Compound; Space group; Case; Functional; Remark; Activation energy of diffusion with equilibrium vacancies, Os-rich [eV]; Activation energy of diffusion with equilibrium vacancies, Al-rich [eV]
OsAl; Pm-3m; W migration by the vacancy mechanism, starting from W on Os's site and a vacancy of Os, whose lowest pair has W moved to Al's site, rich limits set by the pure elements or spontaneous vacancies, ignoring other compounds; RPBE on r²SCAN geometries; "the same calculation in r2SCAN missed its lab check; may not be converged with the cell's size; an upper bound; diffusion in real samples may be far faster"; 3.67; 2.95